DFT results

An In atom (bonded to 6 O; 3.96 Å from the defect) at interstitial H (charge -1; as a hydroxyl; nearest metals Ga at 2.4 Å, Ga at 2.5 Å, In at 2.6 Å, In at 2.7 Å and Zn at 3.2 Å) in amorphous In-Ga-Zn oxide (In:Ga:Zn = 3:1:2) was studied in LAK on r2SCAN geometries (remark: such values missed their lab check, which had only other elements; a learned potential made the glass; it may ionize in a larger cell; metals trap two of the electrons, and in HSE06 such forms are almost never as stable as charge +1; the sign means little, as η is near 1), where its C_Q(¹¹⁵In) equals 162 MHz.
BAs (space group F-43m) (in shear on (110) along [001], other stresses relaxed) was studied in r2SCAN, where its ΔV/V0 at shear strain γ = 1.4% equals 0.0 %, its ΔV/V0 at shear strain γ = 3.5% equals 0.1 %, its ΔV/V0 at shear strain γ = 7% equals 0.3 %, its ΔV/V0 at shear strain γ = 10.5% equals 0.7 %, its ΔV/V0 at shear strain γ = 14% equals 1.3 % and its ΔV/V0 at shear strain γ = 17.5% equals 2.1 %.
Within r2SCAN+rVV10 on r2SCAN geometries, the recoil ejection of Mo from the surface of clean Mo(110) surface after addition of 3.6 N/nm² (kick along the outward normal to the Mo atom, which has 10 Mo-Mo and 1 Mo-N bonds to the surface and lies 1.08 Å below the highest atom, 0.84 nm² cell at 0 K) (remark: the same calculation in r2SCAN missed its lab check on differences between elements' cohesive energies) is found to have a frozen-geometry removal energy E_rem of neutral Mo of 9.15 eV.
Within HSEsol, Li on Zn's site next to Li on Zn's site in wurtzite ZnO (space group P63mc) (in its lowest form at each charge) (remark: not checked against measurements) is found to have a minimum principal component of the elastic dipole tensor for q = 0 (positive = expansive) of -1.0 eV, an intermediate eigenvalue of the elastic dipole tensor in charge state 0 (positive for lattice expansion) of 2.2 eV and a maximum eigenvalue of the elastic dipole tensor Pij for q = 0 (positive = expansive) of 5.7 eV.
Within r2SCAN, yttrium-doped wurtzite AlN (33.3% of cation sites) ((0001) film at -2% biaxial strain, one quasi-random Al32Y16N48 cell, lowest unconstrained path found for polarization reversal in 48 formula units) (remark: not checked against measurements) is found to have a polarization switching barrier of 21.6 meV per formula unit.
Within rev-vdW-DF2, the band of the bend of OH bonded to two Hf (mixed with the symmetric Hf-O stretch of OH bonded to two Hf; the 6th highest in wavenumber of 6 such; 2 modes per cell) on amorphous HfO2 with 6.7 OH per nm² (1.2 nm² cell) (remark: such values missed their lab check in r2SCAN+rVV10; one small patch, and a learned potential made the glass; less sure, as it couples to atoms that were held) is found to have an intensity-weighted ⟨ν̃_harm⟩ of 452 1/cm.
The hydrogen–hafnium complex (H_{i}–Hf_{Al}) in α-Al2O3 (charge -2, atom: Al with 3 O at 1.79 to 1.84 Å, 2.1 Å from the defect) was studied in PBEsol ΔSCF on r2SCAN geometries (remark: such values missed their lab check, which had only other elements), where its Al 2p core-level shift relative to the perfect crystal equals -2.43 eV.
Within r2SCAN, the oxygen–beryllium complex (O_{C}–Be_{C}) in diamond (C) (in its lowest form at each charge) is found to have an Ω_rel at q = 0 of 4.3 Å3, a biaxial strain coefficient of the formation energy, (001) plane, tensile strain positive, charge state q = 0 of -215 meV/%, a minimum ∂E_form/∂ε over orientations, uniaxial tension along [110] with lateral relaxation, charge state 0 of -131 meV/% and a maximum ∂E_form/∂ε over orientations, uniaxial tension along [110] with lateral relaxation, charge state 0 of -81 meV/%.